With DFT-PBEsol, we obtain for Cu12MoCr2 (I4/m) a theoretical E_g of 0.00 eV.
With DFT (r2SCAN), we obtain for BiTi2Sb3 (Fmm2) ((001) biaxial strain, ε_∥ = +1%, ε_⊥ = 0) a mean distance to the closest neighbouring atom of 2.948 Å, a minimum first-shell coordination distance d_min of Bi of 2.946 Å and a longest Bi bond length in the first coordination shell of 3.000 Å.
Calculations on Ga2Ir2Cd (P4/mbm) with DFT-PBEsol yield an atomic volume of 15.3 Å3/atom.
With MACE-MPA-0 (machine-learned potential), we obtain for AlInZn4O7 (P63/mmc) an elastic constant C44 of 44.67 GPa, a Poisson's ratio (Voigt–Reuss–Hill average) of 0.344, a longitudinal acoustic velocity (polycrystalline average) of 6.205 km/s, a transverse acoustic velocity v_T in polycrystalline form of 3.027 km/s and a θ_D from the mean sound velocity of 441.9 K.